{"compound": "reaction SiCl* + H* → HCl* + Si* on Ni-terminated δ-Ni2Si(100) (axes b < a < c) precovered with 15.3 Si per nm²", "system": "A = 1.05 nm²", "method": "harmonic transition-state theory on RPBE//rev-vdW-DF2", "remark": "the barrier may be too high, as the path starts above the reactants' lowest state", "log₁₀(k_−1/s⁻¹), reverse step, per site with θ = 1 for each reacting adsorbate, T = 300 °C": 8.2}